{"compound": "a-InGaZnO4", "system": "In atom (bonded to 6 O; to 7 O without the defect; 3.65 Å from the defect) at interstitial H (charge -1; as a hydroxyl; nearest metals Zn at 2.3 Å, Ga at 2.4 Å, Zn at 2.6 Å, Ga at 2.7 Å and Zn at 2.7 Å)", "method": "r2SCAN", "remark": "not checked against measurements; a learned potential made the glass; the structure isn't a minimum in HSE06; it may ionize in a larger cell; metals trap two of the electrons, and in HSE06 such forms are almost never as stable as charge +1; includes a lasting rearrangement of the glass; without the cell's charged background, about 0.2 eV higher per unit of positive charge; with the core hole its sign may differ", "In 1s binding energy shift in the initial-state approximation, relative to the In mean in the pristine film [eV]": 0.01, "initial-state In 1s core-level binding energy shift relative to the same atom in the defect-free structure [eV]": 0.00}